Calculated properties

Formula & Space group & System & Method & Result \\
\hline
InAlIr$_2$O$_8$ & P$\bar{1}$ & - & DFT (r2SCAN) & near-Fermi-level density of states (DOS, window half-width ≈ 0.4 eV) 0.442 states/eV per atom; excess enthalpy over a mechanical mixture of P21/c IrInO$_4$ and P21/c IrAlO$_4$ 26.43 meV/atom \\
Ca2MgCu4 & I4/mcm & Sc substituting for Mg, 1 in 4 & DFT (LDA) & near-Fermi-level density of states (DOS, window half-width ≈ 0.4 eV) 0.527 states/eV per atom \\
Al$_4$Pt$_7$Ni & Pm & - & DFT-PBEsol & near-Fermi-level density of states (DOS, window half-width ≈ 0.4 eV) 0.428 states/eV per atom; Hill-averaged shear modulus G$_H$ 65.70 GPa; VRH-averaged elastic modulus E 179.5 GPa; highest phonon frequency at q = 0 for the cell used in the calculation 348.0 cm-1; excess enthalpy over a mechanical mixture of Pnma Pt$_2$Al and Pnma Ni$_2$Al -9.764 meV/atom; VRH Poisson's ratio 0.366 \\
In$_4$PdSr & P2$_1$/m & Y substitutional on Sr, 1-in-4 replacement & DFT-PBEsol & near-Fermi-level density of states (DOS, window half-width ≈ 0.4 eV) 0.366 states/eV per atom \\
Mn4AuC2As & P-6m2 & - & hybrid DFT (HSE06) & near-Fermi-level density of states (DOS, window half-width ≈ 0.4 eV) 0.353 states/eV per atom; spin polarization ratio near the Fermi energy -16.06 %; maximum local spin moment 3.174 μ_B \\
AgPd$_{14}$Hf & P4/mmm & neutral missing Pd atom (site 3 of 5), 32 atoms per supercell & DFT-PBEsol & near-Fermi-level density of states (DOS, window half-width ≈ 0.4 eV) 1.151 states/eV per atom \\
Al$_3$PdNb$_2$ & P6$_3$/mmc & - & MS0 & near-Fermi-level density of states (DOS, window half-width ≈ 0.4 eV) 0.399 states/eV per atom \\
CrV$_5$ & Cmmm & Mn substitutional on vanadium (site 2 of 3), doped with 5% manganese & HSE12s & near-Fermi-level density of states (DOS, window half-width ≈ 0.4 eV) 0.759 states/eV per atom \\
Co$_3$RuNb$_2$ & P6$_3$/mmc & - & r2SCAN+rVV10 & near-Fermi-level density of states (DOS, window half-width ≈ 0.4 eV) 1.141 states/eV per atom; spin polarization ratio near the Fermi energy -14.58 %; maximum local spin moment 1.568 μ_B \\
Pd$_9$WMg$_2$ & P4/mmm & - & r2SCAN+SOC & near-Fermi-level density of states (DOS, window half-width ≈ 0.4 eV) 0.631 states/eV per atom \\
Zn$_4$Mg$_7$Ca$_3$ & C2/m & In substitutional on Mg (3-fold site), 1-in-21 replacement & r2SCAN+D3(BJ) & near-Fermi-level density of states (DOS, window half-width ≈ 0.4 eV) 0.506 states/eV per atom \\
Pt$_4$Mo & I4/mmm & Ag substitutional on Pt (next to 12 Pt), doped with 12.5% silver & vdW-DF-cx & near-Fermi-level density of states (DOS, window half-width ≈ 0.4 eV) 0.836 states/eV per atom \\
ZrTi7N8 & Cmmm & neutral Ti vacancy (site 2 of 4), 32-atom cell & hybrid DFT (HSE06) & near-Fermi-level density of states (DOS, window half-width ≈ 0.4 eV) 0.282 states/eV per atom \\
Ir$_3$UB$_2$ & P6/mmm & Rh substitutional on Ir, 1-in-18 replacement & DFT (LDA) & near-Fermi-level density of states (DOS, window half-width ≈ 0.4 eV) 1.188 states/eV per atom; spin polarization ratio near the Fermi energy 59.28 %; total magnetization of the cell 11.65 μ_B; maximum local spin moment 1.806 μ_B \\
Cu$_4$Sr$_2$GeAs$_3$ & P$\bar{4}$m2 & neutral N interstitial, 30 atoms per supercell & hybrid DFT (HSE06) & near-Fermi-level density of states (DOS, window half-width ≈ 0.4 eV) 0.248 states/eV per atom \\
Mo3VSe3Te5 & P3m1 & neutral V-on-Se antisite (site 1 of 3), 36-atom cell & TASK & near-Fermi-level density of states (DOS, window half-width ≈ 0.4 eV) 0.207 states/eV per atom; spin polarization ratio near the Fermi energy 65.24 %; total magnetization of the cell 10.02 μ_B; maximum local spin moment 3.235 μ_B \\